Simulation summary

hydroxylated β-Ga2O3(010), with 5.8 terminal OH and 5.8 bridging OH per nm², surface Ga atom (bonded to 4 O, and to S of the adsorbate; 1.9 Å below the adsorbate-free surface's top heavy atom) beside the adsorbed product of the step OH* + H2S → SH* + H2O, coverage 0.73 per nm² by PBEsol ΔSCF on r2SCAN+rVV10 geometries (remark: its lab check passed, but had no case like this; the product may have lower forms) => ΔBE(Ga 2p3/2) vs. the substrate peak 0.10 eV
amorphous InGaZnO4 with 6.9 OH per nm², surface Ga atom (bonded to 3 O, and to N of the adsorbate; 1.4 Å below the adsorbate-free surface's top heavy atom) beside the adsorbed product of the step O-H* + O-Zr(C5H5)(NMe2)2* → (O)2Zr(C5H5)(NMe2)* + HNMe2 (earlier: ZrCp(NMe2)3 binds at O-H and loses NMe2 as HNMe2), coverage 0.86 per nm² by r2SCAN ΔSCF on r2SCAN+rVV10 geometries (remark: its lab check passed, but had no case like this; one small patch, and a learned potential made the glass; the surface is metastable, as it has a lower form; the product may have lower forms) => ΔBE(Ga 2p3/2) vs. the substrate peak 1.00 eV, initial-state contribution to the Ga 2p3/2 core-level shift relative to the substrate peak 1.08 eV, relaxation contribution to the Ga 2p3/2 chemical shift with respect to the substrate peak -0.08 eV